Computed values

crystal, system, theory, aluminum-27 nuclear quadrupole coupling eQV_zz/h [MHz], N↑ − N↓ in the atom's Voronoi cell [electrons]
α-alumina, "(H_i + Hf_Al) complex, charge -1, spin 1/2, about C1 symmetry, nucleus: Al with 6 O at 1.84 to 2.00 Å, 3.45 Å from the atom with the most spin", r2SCAN on HSE06 geometries, -5.21, 0.003
aluminum nitride, "(V_N + Ga_Al) complex, charge +2, spin 1/2, about Cs symmetry, nucleus: Al with 3 N at 1.82 Å, 3.63 Å from the atom with the most spin", DD-PBE0 on HSE06 geometries, 28.2, 0.065